Within ωB97X-D3(BJ), the transition structure for formation of InHF₂ and SiF(CH₃)₃ via gas-phase ligand exchange of InF₃ with SiH(CH₃)₃ (on the singlet potential energy surface) is found to have a d(In–F) of the breaking bond of 2.07 Å, a Mayer bond index of the breaking In···F bond of 0.43, a d(Si–H) of the breaking bond of 1.77 Å, a Mayer bond index of the breaking Si···H bond of 0.45, an interatomic distance R(In-H) of the incipient bond of 1.80 Å and a Mayer's bond order for the nascent indium-hydrogen bond of 0.50.